DFT results

## Sr$_5$Sb$_3$F in I4/mcm, tetragonal, (112) face, top layer 2 Sr, then Sr, from the bulk band edges
hybrid DFT (HSE06) results
electron affinity: 1.43 eV